pristine Cu(100), C atom (bonded to 3 H and Si; one of 3 alike) of intact adsorbed SiMe3(NMe2), coverage 0.99 × 10¹⁴ cm⁻²; r2SCAN on r2SCAN+rVV10 geometries; ground-state partial charge on C from Bader analysis -0.73 e; spread of initial-state C 1s binding-energy shifts over like sites (maximum minus minimum) 0.09 eV
CH$_3$CH$_2$OH* → CH$_3$CH$_2$O* + H* on Ru(0001) already carrying 4.9 × 10¹⁴ C$_2$H$_5$/cm², supercell area of 1.02 nm²; rev-vdW-DF2 (remark: this method missed its lab check on clean surfaces' barriers; the layer has a lower arrangement that the search missed; the layer rearranges into a lower form than its reference; the search may have missed a lower arrangement of the layer); E$_a$ from the adsorbed reactant 0.46 eV; reverse reaction barrier with respect to separately adsorbed products 0.93 eV; E$_{TS}$(covered) − E$_{TS}$(clean), both relative to the gas phase -0.05 eV
H:Si$_{0.5}$Ge$_{0.5}$(100)-2×1 with one terminal H on each of the two atoms of every dimer, recoil ejection of H from the surface, one run with a 3.461 eV kick on the outermost H atom, surface bond count 1 (H-Ge), 25° from the outward normal at a random open azimuth, 1.22 nm² surface cell at 0 K; r2SCAN molecular dynamics; maximum restoring force on the H atom 2.55 eV/Å; height gained by the hydrogen atom at the force maximum 0.48 Å; emission angle with respect to the normal at the moment the hydrogen escapes the surface 46 °; E$_∥$ of H as it clears the surface 0.19 eV; lattice kinetic energy as the departing H atom clears the slab 0.02 eV; displacement of the most displaced slab atom as the hydrogen atom clears the surface 0.03 Å
thermal ALD of Rh on Rh(211) using Rh(acac)(cod) and H$_2$O, doses: 10 Pa for 2 s then 100 Pa for 10 s, with 5 s purges, acac: acetylacetonate, cod: 1,5-cyclooctadiene; a mean-field microkinetic model on RPBE//rev-vdW-DF2 (worse than guessing on published processes) (remark: this model missed its lab check; every site acts as a step edge in the model; the precursor already loosens a ligand as it lands; the model has no sink for the precursor's carbon, so any that stays limits growth; self-limited growth); net Rh deposition per ALD cycle at 300 °C 0.27 atoms/nm²; net Rh deposition per ALD cycle at 400 °C 0.34 atoms/nm²
solid Pb(C9H10NS2)2 (C9H10NS2 has SMILES CN(Cc1ccccc1)C(=S)[S-]), molecular crystal, space group P2/c, Z = 2 in the primitive cell; r2SCAN+rVV10//rev-vdW-DF2 (remark: the same calculation in rev-vdW-DF2 missed its lab check on differences between like compounds); Δ$_{sub}$H at 298 K 211.6 kJ/mol
orthorhombic PtSi (platinum silicide) (Pnma), cleavage along the (001) plane, MnP prototype, lattice parameters b < a < c, cut across a 0.98 Å interplanar gap, each side ending in Si; r2SCAN meta-GGA (remark: in r2SCAN the structure is unstable, or nearly so, even before it's strained); traction at a rigid opening displacement of 1.05 Å 18.4 GPa; traction at a rigid opening displacement of 1.4 Å 12.6 GPa; traction at a rigid opening displacement of 1.9 Å 6.29 GPa; traction at a rigid opening displacement of 2.6 Å 2.00 GPa; traction at a rigid opening displacement of 3.6 Å 0.56 GPa
wet-etch step in which H₃PO₄ in water breaks the Al-N bond of the AlN cluster model AlCl₂(H₂O)-NHAl(OH)₂(H₂O), 3 additional explicit water molecules, 1 M etchant, pathway in which the metal first binds the incoming group; PBE0-D3(BJ)/SMD//B3LYP-D4 (remark: this method missed its lab check; the metal has fewer neighbors than in many solids, so may react far more easily than its film; the metal may hold too few waters; ωB97M-V's barriers on metals are below measured ones; forms with a further bridge, which can be much lower, were left out); ΔG‡ at 25 °C (maximum rise in G from the reactants or any prior minimum) 56.3 kJ/mol; common logarithm of the transition-state theory (TST) rate per bond per second in 1 molar etchant at 25 °C 2.9
the reaction RhF6* → RhF5* + F* on Si-terminated MnP-type RhSi(011) (axes b < a < c) precovered with 7.6 CH3 per nm², 1.58 nm² cell; harmonic transition-state theory on rev-vdW-DF2 (remark: this method missed its lab check on clean surfaces' barriers; the layer rearranges into a higher form than its reference, and a lower one may exist; the search may have missed a lower arrangement of the layer; any barrier to entering the layer is left out; may be too fast, as any rise to the separated fragments isn't counted); log10 of the reactive sticking coefficient at 300 °C, neglecting site blocking by the layer 0.0